First-principles data

GaAlSb2 (No. 115), K_Al center, ordered alloy by r2SCAN+rVV10 -> shortest K–Sb bond length, q = -1 3.00 Å, K dopant offset from the lattice site at q = -1 1.18 Å, shortest K–Sb bond length, q = -2 3.05 Å, K dopant offset from the lattice site at q = -2 1.23 Å